## CoNi3Cu2 (P3m1)
MACE-MPA-0 (machine-learned potential) results
shear modulus (Hill average): 82.85 GPa
Young's modulus (Hill average): 215.9 GPa
elastic constant C11: 325.9 GPa
elastic constant C12: 130.9 GPa
elastic constant C13: 100.1 GPa
elastic constant C33: 332.9 GPa

## MgHfSiO5 (Cc)
MACE-MPA-0 (machine-learned potential) results
shear modulus (Hill average): 64.35 GPa
Young's modulus (Hill average): 161.4 GPa
Poisson's ratio (Hill average): 0.254
longitudinal speed of sound in a polycrystal: 6.162 km/s
transverse speed of sound in a polycrystal: 3.538 km/s
elastic Debye temperature: 503.4 K

## Sn6GeSi3 (R3m)
DFT (r2SCAN) results
shear modulus (Hill average): 32.03 GPa
Young's modulus (Hill average): 80.32 GPa
elastic constant C11: 96.90 GPa
elastic constant C12: 33.98 GPa
elastic constant C13: 27.56 GPa
elastic constant C33: 117.9 GPa

## In3GaSe3S (R3m)
rVV10 results
shear modulus (Hill average): 14.77 GPa
Young's modulus (Hill average): 37.99 GPa
elastic constant C11: 67.24 GPa
elastic constant C12: 21.56 GPa
elastic constant C13: 15.51 GPa
elastic constant C33: 38.18 GPa

## Hf2ZrRu3Fe3Si3 (Imm2)
MACE-MPA-0 (machine-learned potential) results
shear modulus (Hill average): 91.33 GPa
Young's modulus (Hill average): 238.4 GPa
highest zone-centre vibration of the computed cell: 295.1 cm⁻¹
energy of mixing from ZrRuFeSi and HfRuFeSi in the F-43m structure: -0.734 meV/atom
Poisson's ratio (Hill average): 0.305
longitudinal speed of sound in a polycrystal: 5.723 km/s

## Hg7Se3Te4 (R3m)
PET-MAD-S 1.6 (machine-learned potential) results
shear modulus (Hill average): 11.48 GPa
Young's modulus (Hill average): 31.50 GPa
elastic constant C11: 61.45 GPa
elastic constant C12: 32.44 GPa
elastic constant C13: 28.54 GPa
elastic constant C33: 66.45 GPa

## Cu2HgSiSe4 (I-42m)
DFT-PBEsol results
shear modulus (Hill average): 24.72 GPa
Young's modulus (Hill average): 66.27 GPa
elastic constant C11: 91.71 GPa
elastic constant C12: 59.96 GPa
elastic constant C13: 59.04 GPa
elastic constant C33: 84.01 GPa

## TlHPbF6 (P1)
SevenNet-0 (machine-learned potential) results
shear modulus (Hill average): 8.07 GPa
Young's modulus (Hill average): 20.90 GPa
Poisson's ratio (Hill average): 0.295
longitudinal speed of sound in a polycrystal: 2.244 km/s
transverse speed of sound in a polycrystal: 1.209 km/s
elastic Debye temperature: 154.4 K